DFT results

LDA run on Co2Br3I [P-6m2] finished: ρ_calc = 5.776 g/cm³, mean nearest-neighbor separation = 2.377 Å, unit-cell edge length a = 4.027 Å, c = 9.920 Å, average distance from the Co site to its 5 nearest neighbors = 2.387 Å